r²SCAN+rVV10 run on amorphous SiO₂ with 4.1 OH/nm², reaction O-H* + GaMe3 → O-GaMe2* + CH4 (GaMe3 = trimethylgallium), 1.45 nm² supercell (remark: one patch of a glass that a learned potential made; the slab has a lower form) finished: H-C distance at the transition state (a bond that the reaction forms) = 1.41 Å, Ga-O distance at the transition state (a bond that the reaction forms) = 3.04 Å, O-H distance at the transition state (a bond that the reaction breaks) = 1.23 Å, Ga-C distance at the transition state (a bond that the reaction breaks) = 2.15 Å, lower bound on the transition state's imaginary frequency = 1001 cm-1, zero-point correction to the transition-state energy (relative to the separated reactants) = -0.05 eV